Computed values

| crystal | symmetry | system | method | remark | result |
|---|---|---|---|---|---|
| Fe$_4$AlSi$_3$(001) surface | P4/mmm | a half layer of AlSi termination above 2 Fe | r2SCAN meta-GGA | - | work function φ 4.3 eV |
| YWN3 | P21/m | interstitial N, in equilibrium with the phases into which the crystal would decompose | r²SCAN with HSE06 band edges | further charges may be stable | ΔE$_f$(q = -3) with the Fermi energy at the VBM 9.13 eV |
| SrNi$_2$Sn$_2$(101) surface | P4/nmm | a half layer of Sr termination above NiSn | r2SCAN meta-GGA | - | surface formation energy 1.0 J m-2 |
| B1 TiC | - | isolated Zn solute atom | r2SCAN meta-GGA | it replaces C | ΔH$_{soln}$ (at solute saturation) 2.64 eV; volume change 10.9 Å³ per solute atom; strongest solute–vacancy binding energy among neighboring sites -0.12 eV |
| Sb$_2$Te$_2$S | R-3m | antimony self-interstitial (Sb$_{\mathrm{i}}$), at the defect's most favorable μ limit | r²SCAN+rVV10 with HSE06 band edges | further charges may be stable | midgap formation energy 1.46 eV |
| KLaS2 | R-3m | K on La's site, in the growth that favours it most | r²SCAN+rVV10 with HSE06 band edges | - | midgap formation energy 0.54 eV |
| Ca$_2$Ge | Pnma | samarium atom occupying a calcium lattice site (SmCa), Wyckoff position 4c at (0.15, 0.25, 0.58) | r²SCAN with HSE06 band edges | 4f levels left out | (0/+1) level relative to the valence band maximum 0.73 eV; (0/+1) level's depth below the conduction band minimum 0.01 eV |
| Sc(NO$_3$)$_3$ | P2$_1$/c | - | HSE06 hybrid DFT | - | calculated monolayer band gap 5.13 eV |
| AgC6F5 | Cmcm | C vacancy, site 4c at 0 0.4 0.25, in the growth that favours it most | r²SCAN+rVV10 with HSE06 band edges | further charges may be stable | ΔE$_f$(q = +1) with the Fermi energy at the VBM 2.55 eV; ΔE$_f$(q = 0) with the Fermi energy at the VBM 2.45 eV; ΔE$_f$(q = -1) with the Fermi energy at the VBM 4.57 eV; ΔE$_f$(q = -2) with the Fermi energy at the VBM 8.11 eV |
| Co<sub>12</sub>NdB<sub>6</sub>(10-11) | R-3m | outermost layer a half layer of Nd, subsurface 2 Co | r2SCAN meta-GGA | - | work function φ 3.8 eV |
| Ruddlesden-Popper Sr$_2$SnO$_4$ | I4/mmm | oxygen self-interstitial (O$_{\mathrm{i}}$) | r²SCAN with HSE06 band edges | - | unpaired electron count at charge +1 1; unpaired electron count at charge 0 0.00; unpaired electron count at charge -2 0.00 |
| CuAl0.875In0.125Se2 | I-42d | random alloy | r2SCAN meta-GGA | - | mean Al–Se NN distance 2.41 Å; mean In–Se NN distance 2.59 Å |